First-principles data

With ωB97M-V//ωB97X-D3(BJ), we obtain for the gas-phase protolysis NbCp(CO)4 + HI → NbI(CO)4 + CpH a κ_Eck at 100 °C for the highest-lying TS of 1, a κ_Eck at 200 °C for the highest-lying TS of 1, a κ_Eck at 300 °C for the highest-lying TS of 1 and a κ_Eck at 400 °C for the highest-lying TS of 1.
With ωB97M-V//ωB97X-D3(BJ), we obtain for the ligand redistribution In(CH3)3(g) + TiCl4(g) → In(CH3)2Cl(g) + Ti(CH3)Cl3(g) a κ_Eck at 100 °C for the highest-lying TS of 1, a κ_Eck at 200 °C for the highest-lying TS of 1, a κ_Eck at 300 °C for the highest-lying TS of 1 and a κ_Eck at 400 °C for the highest-lying TS of 1.